DFT results

Compound & Space group & System & Method & Remark & Result \\
\hline
MoCo & P4/mmm & - & HSE12s & - & calculated band gap 0.00 eV \\
monoclinic PbAgCl$_3$ & Pm & - & r2SCAN meta-GGA & - & energy of formation -1.04 eV/atom \\
half-Heusler SnPtSc & - & - & DFT (PBEsol) & without LO-TO splitting & top optical phonon 219 cm-1 \\
tetragonal BaN4Sn2Sr & No. 82 & - & PBEsol+D3(BJ)-ATM & - & volume 16.9 Å³/atom \\
Bi2VSbO8 & I-4 & at 5 GPa & HSE06 hybrid DFT & - & calculated band gap 3.57 eV \\
MoSi2-type PdTi$_2$ & I4/mmm & - & DFT-LDA & - & density of states within about 0.2 eV of the Fermi level 0.611 states/eV per atom; mean Fermi velocity 4.271 10⁵ m/s \\
tetragonal ZnSrSi$_2$N$_4$ & I$\bar{4}$ & on the lattice of CaZnSi2N4 & HSE06 hybrid DFT & - & calculated smallest direct gap 3.720 eV \\
Fr2MgH4 & I4/mmm & - & r2SCAN meta-GGA & - & mean electron mass 0.40 m_e \\
tetragonal SnPt$_2$TiSr & I$\bar{4}$m2 & - & r2SCAN meta-GGA & - & lowest optical phonon at the zone centre (negative if imaginary) 77.83 cm⁻¹ \\
hexagonal Ni$_2$La$_2$SiAs & P$\bar{6}$m2 & - & r2SCAN meta-GGA & - & density 6.686 g/cm³; mean distance to the nearest neighbour 2.636 Å; lattice constant a 4.104 Å; lattice constant c 8.481 Å; mean distance from the Si site to its 3 nearest neighbours 2.370 Å \\
SrLaPSe & R3m & - & r2SCAN meta-GGA & - & energy of formation -2.04 eV/atom \\
SnSi3 & Cm & on the lattice of GeSi3 & PET-MAD-S 1.6 (machine-learned potential) & without LO-TO splitting & top optical phonon 568 cm-1 \\